Calculations on CoFeAl [I4mm] with PBEsol yield a ΔHf of -0.29 eV per atom.
Calculations on Co4InSn2Sb [I4/mmm] with MACE-MPA-0 (machine-learned potential) yield a ΔHf of 0.37 eV per atom.
Calculations on ScAuTe2 [R-3m] with MACE-MPA-0 (machine-learned potential) yield a ΔHf of -0.59 eV per atom.
With HSE06, we obtain for GaAlBAs3 [Cm] a ΔHf of -0.27 eV per atom.
With r²SCAN+rVV10, we obtain for SnPSe [Pnna] a ΔHf of -0.18 eV per atom.
With MACE-MPA-0 (machine-learned potential), we obtain for Ba2As2O7 [C2/m] a ΔHf of -2.16 eV per atom.
With rev-vdW-DF2, we obtain for WMo3S4Se2Te2 [P3m1] (P3m1-type order, 4% pairs of dissimilar atoms) a ΔHf of -0.69 eV per atom.
Calculations on MoCo4Al5 [P4/mmm] with OFR2 yield a ΔHf of -0.49 eV per atom.
Calculations on Ta3NbO5 [Cm] with MACE-MPA-0 (machine-learned potential) (remark: doubtful: it relaxed to a cell whose proportions differ from the given one's by over 8%) yield a ΔHf of -2.04 eV per atom.
With r2SCAN, we obtain for Ca3CrO6 [R3] a ΔHf of -2.59 eV per atom.
Calculations on Ti2Zr2O [P4/mmm] with BEEF-vdW yield a ΔHf of -1.07 eV per atom.
Calculations on Ta2IrCo3Ni2 [Cmmm] with AM05 (remark: doubtful: it includes the strain energy of another functional's geometry) yield a ΔHf of -0.37 eV per atom.
Calculations on TaPt2Cu [P4/mmm] with LAK (remark: doubtful: it includes the strain energy of another functional's geometry) yield a ΔHf of -0.51 eV per atom.
With r²SCAN-L, we obtain for Hf6PtSn [P-3] (remark: doubtful: it includes the strain energy of another functional's geometry) a ΔHf of -0.37 eV per atom.
With PBEsol, we obtain for Hf5Fe [C2/m] a ΔHf of -0.06 eV per atom.
Calculations on Ba4Zn6TlInSn8 [I-42m] with SOGGA (remark: doubtful: it includes the strain energy of another functional's geometry) yield a ΔHf of -0.42 eV per atom.
With PBEsol, we obtain for La3CuSnSe7 [P63] a ΔHf of -1.42 eV per atom.
Calculations on Cr3WTi2C6 [C2/m] with PBEsol yield a ΔHf of -0.27 eV per atom.
Calculations on NaAg2YCl6 [R3] with MACE-MPA-0 (machine-learned potential) yield a ΔHf of -1.58 eV per atom.
With PBEsol, we obtain for Tl2ZnF4 [I4/mmm] a ΔHf of -1.97 eV per atom.
With PBEsol, we obtain for AuCuPS4 [I-4] a ΔHf of -0.16 eV per atom.
Calculations on V3SiO [Cmcm] with PBEsol yield a ΔHf of -1.09 eV per atom.
Calculations on CaMgAu2Si2 [P-3m1] with r2SCAN yield a ΔHf of -0.51 eV per atom.
With PBEsol, we obtain for MgKCl3 [R-3] a ΔHf of -1.94 eV per atom.
Calculations on MgZn5Se2Te4 [P3m1] with HSE06 yield a ΔHf of -0.73 eV per atom.
With PBEsol, we obtain for YHfTaO6 [P-31c] a ΔHf of -3.40 eV per atom.
With HSE06, we obtain for Nb2WCo5 [Imm2] (remark: doubtful: it includes the strain energy of another functional's geometry) a ΔHf of 0.45 eV per atom.
With PBEsol, we obtain for Sb4SSe5 [C2/m] a ΔHf of -0.20 eV per atom.
With PET-OMAD-S (machine-learned potential), we obtain for In2AlP2As [P3m1] a ΔHf of -0.28 eV per atom.
Calculations on V4CuAgGa2 [Pm] with PET-OMat-S (machine-learned potential) yield a ΔHf of -0.03 eV per atom.
Calculations on Au5Ni4 [C2/m] (ferromagnetic order) with BEEF-vdW (remark: doubtful: it includes the strain energy of another functional's geometry) yield a ΔHf of 0.17 eV per atom.
With RPA@r²SCAN, we obtain for CaAl2As2 [R-3m] a ΔHf of -0.82 eV per atom.